DFT results

Na2Cu2USe4 (space group C2/m)
functional: r2SCAN
V/N: 22.6 Å³ per atom